{"formula": "clean Ge(001)-2x1", "case": "reaction AsH2C(CH3)3(g) → AsHC(CH3)3* + H* (dissociative adsorption) at the two atoms of one dimer (bare Ge and bare Ge), 2.56 nm² cell", "xc": "transition-state theory on r²SCAN+rVV10", "remark": "this method missed its lab check on barriers", "lg(k/s⁻¹), adsorbed state → TS, at 300 °C": 7.1, "lg(k/s⁻¹), adsorbed state → TS, at 400 °C": 8.0, "lg(k/s⁻¹), adsorbed state → TS, at 500 °C": 8.6}
{"formula": "a-SiO2 with an OH site density of 4.1 sites/nm²", "case": "(cyclopentadienyl)tris(dimethylamido)hafnium adsorbed on a full inhibitor layer of pivalic acid (bound by tBuCOOH + OH* → C5H9O2* + H2O; 2.8 per nm²), 1.45 nm² cell", "xc": "HSE06-D3(BJ)//r²SCAN+rVV10", "remark": "not checked against measurements; one patch of a glass that a learned potential made; the slab has a lower form", "molecular adsorption energy (negative if bound) [eV]": -0.95}
{"formula": "a-InZnO (In:Zn = 5:1)", "case": "O atom (bonded to 3 In and 1 Zn; to 3 In without the defect; 2.71 Å from the defect) at interstitial H (charge -1; as H on metal; nearest metals In at 1.9 Å, In at 2.0 Å, In at 2.7 Å, In at 2.9 Å and In at 3.4 Å)", "xc": "HSE06 on r²SCAN geometries", "remark": "such values missed their lab check; a learned potential made the glass; usually not the lowest form at this charge; includes a lasting rearrangement of the glass", "electric quadrupole coupling constant C_Q of the O-17 nucleus [MHz]": 3.58}
{"formula": "gas-phase reaction TiMe(NMe2)3 → TiMe(NMe2)2 + NMe2", "xc": "PBE0-D3(BJ)", "Ti-L bond length in the reactant (L = leaving ligand, bound through N) [angstrom]": 1.887, "total Wiberg-Mayer bond order to the leaving ligand": 1.01, "relaxed bond force constant k_relaxed for the bond that dissociates [N/m]": 318, "net charge on the dissociating ligand in the undissociated reactant from Bader analysis [e]": -0.50, "vertical bond dissociation energy, electronic energy only [kJ mol⁻¹]": 365}
{"formula": "hydroxylated hexagonal La2O3(0001), with 10.0 OH per nm²", "case": "reaction O-Hf(C5H5)(NMe2)2* + H2O → O-Hf(C5H5)(NMe2)(OH)* + HNMe2 (co-reactant's ligand exchange; following O-H* + HfCp(NMe2)3 → O-Hf(C5H5)(NMe2)2* + HNMe2; the grafted Hf is bonded to one O and one OH of the surface), 1.20 nm² cell", "xc": "RPBE//r²SCAN+rVV10", "remark": "not checked against measurements; other bonds change too", "energy change on going from the separated reactants to the separated products [eV]": -1.61}
{"formula": "homoepitaxial Cu adatom on Cu(100) under 3% biaxial tensile strain", "xc": "r²SCAN+rVV10", "adatom–Cu bond length (shortest) at the most stable site [angstrom]": 2.37, "height h at the preferred adsorption site, above the top atom of the clean surface [angstrom]": 1.45, "Bader charge at the lowest-energy site [e]": -0.04, "adatom local spin magnetic moment, magnitude, by Hirshfeld analysis at the energetically most favorable site [Bohr magnetons]": 0.00}
{"formula": "β-Si3N4(0001) with 6.0 NH2 and 6.0 NH per nm²", "case": "etch step (*N)2(*NH)SiBr + HF(g) + H2O(g) → (*N)2(*NH)SiF + HBr(g) + H2O(g) (HF replacing Br, with H2O as the proton's relay), 1.50 nm² cell", "xc": "HSE06-D3(BJ)//r²SCAN+rVV10", "remark": "not checked against measurements", "ΔE_ads of the co-adsorbed reactant pair (negative if favorable) [eV]": -1.14, "ΣE(isolated products) − ΣE(isolated reactants) [eV]": -0.37, "E(adsorbed products) − E(separated reactants) [eV]": -1.16, "energy change on desorption of both gaseous product molecules [eV]": 0.80}
{"formula": "isolated neutral Cr–As atom pair", "case": "lowest electronic state found, positive if the As end is positive", "xc": "scalar-relativistic r²SCAN", "dipole moment μ at an interatomic distance of 2 Å [D]": -3.54, "dipole moment μ at an interatomic distance of 2.2 Å [D]": -3.75}
{"formula": "transfer of one acetylacetonate ligand from adsorbed Ru(acac)3 to the Ru(10-15) surface to leave adsorbed Ru(acac)2", "case": "acac: acetylacetonate", "xc": "rev-vdW-DF2", "remark": "the barrier may be too low, as DFT didn't follow the whole path; the barrier may be far too high, as the path may not begin at the reactant's lowest pose", "d_TS(Ru-O), breaking bond [angstrom]": 2.79, "ν_imag of the transition state (magnitude, slab frozen) [1/cm]": 95, "net adsorbate charge at the transition state from Bader analysis [e]": -1.65, "ZPE correction to the forward barrier [eV]": -0.09}
{"formula": "F⁻-induced Si–N bond scission in Si(NH2)2F-NHSiH3 (a cluster representing silicon nitride) in water", "case": "3 further explicit waters, etchant at 1 mol/L, associative path", "xc": "ωB97M-V/SMD//B3LYP-D4", "remark": "this method missed its lab check", "ΔE_el(separated reactants → reactant complex) [kJ mol⁻¹]": -44.8, "ΔE_elec of TS1 (Si–O formation, H transfer) vs. separated reactants [kJ mol⁻¹]": 0.3, "electronic energy of intermediate 1 (adduct) referenced to the infinitely separated reactants [kJ mol⁻¹]": -25.3, "second-step (2 H transfers) transition-state electronic energy relative to the reactants at infinite separation [kJ mol⁻¹]": -4.3, "electronic energy of the second reaction intermediate (adduct) measured from the reactants at infinite separation [kJ mol⁻¹]": -91.9, "E_el(TS3, Si–F forming) − E_el(separated reactants) [kJ mol⁻¹]": -21.8}
{"formula": "dissociation of adsorbed Hf(NH)Br into adsorbed HfNBr and H on the Hf/N-terminated HfN(100) surface", "xc": "RPBE//rev-vdW-DF2", "remark": "this method puts whole depositions too far uphill; the program warned about an electronic state", "energy change of the surface reaction, each species adsorbed on its own [eV]": 0.36}
{"formula": "a shorted capacitor of wurtzite Al0.67Sc0.33N (0001) between Mo(110) electrodes", "case": "8 cation planes thick, ordered alloy with zigzag chains of the rarer cation, bcc Mo strained to fit the film, abrupt single-domain model, with 2/3 N added for each outermost cation at its top interface, polarized away from the top interface, at the interface that the polarization points toward", "xc": "r²SCAN+rVV10", "remark": "not checked against measurements; an electrode reconstructed", "number of contacts per unit area between film Al and electrode Mo atoms [per nm²]": 19.3, "minimum distance between Al in the film and Mo in the electrode [angstrom]": 2.75, "average Al–Mo contact length (Al in the film, Mo in the electrode) [angstrom]": 3.00, "number of contacts per unit area between film Sc and electrode Mo atoms [per nm²]": 15.7, "minimum distance between Sc in the film and Mo in the electrode [angstrom]": 2.79, "average Sc–Mo contact length (Sc in the film, Mo in the electrode) [angstrom]": 3.44}